Computed values

Formula; Space group; Method; Remark; Onset of direct absorption at 1 per μm [eV]; Theoretical onset above band gap [eV]; Onset of direct absorption at 10 per μm [eV]; Direct absorption at 589 nm [per μm]; Efficiency of an ideal solar cell 0.5 μm thick by direct absorption [%]
Fr2TlNbO4; I-4; r2SCAN shifted to the HSE06 gap; -; 3.67; 0.19; 4.02; 0.00; 0.6
PbAs₂O₄ (lead arsenite); P2₁/c, #14; r2SCAN shifted to the HSE06 gap; -; 4.32; 0.35; 4.78; 0.00; 0.0
PrPbO₂Cl; P2₁/m, #11; r2SCAN shifted to the HSE06 gap; 4f levels left out; 4.30; 0.23; 4.92; 0.00; 0.0
rhombohedral CrCl3; R-3; r2SCAN+U+rVV10 shifted to the HSE06 gap; -; 3.95; 0.07; 4.10; 0.00; 0.0
LaLuO3; Pnma; r2SCAN shifted to the HSE06 gap; -; 6.44; 0.08; 6.68; 0.00; 0.0
PtZn₃Nd₄Ba₄O₁₅; P6₃mc, #186; r2SCAN shifted to the HSE06 gap; 4f levels left out; 4.35; 0.09; 4.98; 0.00; 0.0
PbBeF4; Pnma; r2SCAN+rVV10 shifted to the HSE06 gap; -; 6.84; 0.12; 7.07; 0.00; 0.0
lithium calcium thorium chloride Li₂CaThCl₈; P-1, #2; r2SCAN+rVV10 shifted to the HSE06 gap; -; 5.90; 0.23; 6.29; 0.00; 0.0
Ca3MnO4; C2/m; r2SCAN+U shifted to the HSE06 gap; -; 4.92; 0.49; 6.00; 0.00; 0.0
ZnCl₂·3H₂O; P-1, #2; r2SCAN+rVV10 shifted to the HSE06 gap; -; 6.07; 0.13; 6.93; 0.00; 0.0
K₃IF₈; I4/mmm, #139; r2SCAN shifted to the HSE06 gap; -; 5.62; 0.13; 5.62; 0.00; 0.0
CaFeVP₄O₁₄; P1, #1; r2SCAN+U shifted to the HSE06 gap; -; 2.83; 0.05; 4.61; 0.00; 4.5
C₁₄H₁₈ClNO₃; P-1, #2; r2SCAN+rVV10 shifted to the HSE06 gap; -; 3.57; 0.04; 4.43; 0.00; 0.9
cesium lithium cadmium bromide Cs₂LiCdBr₅; Cmc2₁, #36; r2SCAN+rVV10 shifted to the HSE06 gap; -; 4.42; 0.29; 5.20; 0.00; 0.0
CrBiO₄Cl; C2/m, #12; r2SCAN shifted to the HSE06 gap; -; 3.36; 0.19; 3.52; 0.00; 1.8
Pb₂K₂Ge₂O₇; P-3, #147; r2SCAN shifted to the HSE06 gap; -; 4.38; 0.25; 4.58; 0.00; 0.0
Ba3CaCo2O8; P-3m1; r2SCAN+U shifted to the HSE06 gap; -; 3.19; 0.07; 3.32; 0.00; 2.9
CuZn₃O₉P₂; C2/m, #12; r2SCAN shifted to the HSE06 gap; -; 3.58; 0.08; 4.16; 0.00; 0.6
mercury scandium fluoride HgScF₅; Immm, #71; r2SCAN+rVV10 shifted to the HSE06 gap; -; 5.85; 0.97; 6.15; 0.00; 0.0
Zn₃Li₁₀Ge₄O₁₆; P1, #1; r2SCAN shifted to the HSE06 gap; -; 5.29; 0.09; 5.75; 0.00; 0.0
C₉H₈N₂S₅; P-1, #2; r2SCAN+rVV10 shifted to the HSE06 gap; -; 2.94; 0.12; 3.14; 0.00; 5.3
sodium titanium fluoride NaTiF₄; Pbcn, #60; r2SCAN+U shifted to the HSE06 gap; -; 4.28; 0.70; 4.35; 0.00; 0.1
RbKTeO3; P-3; r2SCAN shifted to the HSE06 gap; -; 4.93; 0.18; 5.04; 0.00; 0.0
Li4CrSbO6; C2; r2SCAN+U shifted to the HSE06 gap; -; 5.30; 0.36; 5.58; 0.00; 0.0
calcium zinc titanium oxide CaZn₂Ti₈O₁₉; P1, #1; r2SCAN shifted to the HSE06 gap; -; 4.44; 0.10; 4.66; 0.00; 0.0
BaCa2In6O12; P-6; r2SCAN shifted to the HSE06 gap; -; 3.89; 0.28; 4.62; 0.00; 0.2
SrMoO₃(HAsO₄)·H₂O; C2/c, #15; r2SCAN shifted to the HSE06 gap; -; 5.07; 0.30; 5.25; 0.00; 0.0
Cs₂N₃I; P4/mbm, #127; r2SCAN+rVV10 shifted to the HSE06 gap; -; 5.50; 0.18; 5.77; 0.00; 0.0
C11H6Li2N6O; Ima2; r2SCAN+rVV10 shifted to the HSE06 gap; -; 4.27; 0.22; 5.86; 0.00; 0.0
Ca₇H₁₂Cl₂; P-6, #174; r2SCAN shifted to the HSE06 gap; -; 5.01; 0.18; 5.18; 0.00; 0.0
Ho2HgO4; C2/m; r2SCAN shifted to the HSE06 gap; 4f levels left out; 3.89; 0.23; 4.52; 0.00; 0.2
PbSiF₆ (lead fluorosilicate); R-3m, #166; r2SCAN shifted to the HSE06 gap + SOC; -; 7.05; 0.19; 7.05; 0.00; 0.0